Computed values

compound & space group & functional & CBM spin splitting (G0W0+SOC, r²SCAN starting point) [eV] & r2SCAN+G0W0 band gap with SOC [eV] & E(lowest empty d) − E_CBM (G₀W₀/r²SCAN + SOC) [eV] \\
\hline
nickel niobate & No. 136 & spin-polarised G0W0@r2SCAN (with r2SCAN+U's spin-orbit coupling added) & 0.00 & 2.90 & 0.00 \\